Calculated properties

HSE06 predicts that LaSeS (P21/c, monoclinic) (remark: k-mesh untested) has a BTE-calculated a-axis lattice thermal conductivity κL at T = 300 K at the HSE06 level of 2.07 W m⁻¹ K⁻¹, a b-axis lattice thermal conductivity at 300 K (HSE06, phonon BTE) of 2.25 W m⁻¹ K⁻¹, a component of the lattice thermal conductivity tensor along c at 300 K (DFT-HSE06, BTE) of 2.15 W m⁻¹ K⁻¹, a HSE06-BTE average κ_lat at 300 K with no isotope scattering of 2.15 W m⁻¹ K⁻¹ and a maximum directional lattice thermal conductivity κ_lat at T = 300 K (BTE with HSE06 force constants) of 2.25 W m⁻¹ K⁻¹.
HSE06 predicts that MgGeN2 (Pca21, orthorhombic) has a BTE-calculated a-axis lattice thermal conductivity κL at T = 300 K at the HSE06 level of 50.44 W m⁻¹ K⁻¹, a b-axis lattice thermal conductivity at 300 K (HSE06, phonon BTE) of 49.83 W m⁻¹ K⁻¹, a component of the lattice thermal conductivity tensor along c at 300 K (DFT-HSE06, BTE) of 44.91 W m⁻¹ K⁻¹, a phonon mean-free-path at a normalised accumulated thermal conductivity of 0.5 at 300 K (Peierls–Boltzmann equation, HSE06) of 270.3 nm, a HSE06-BTE average κ_lat at 300 K with no isotope scattering of 52.55 W m⁻¹ K⁻¹ and a relative weight of the four-phonon channel in the scattering of phonons that carry heat, from HSE06-based Boltzmann transport at 300 K of 1.6 %.